DFT results

- NbWCoCu in Pmm2: HSEsol computed E_gap 0.00 eV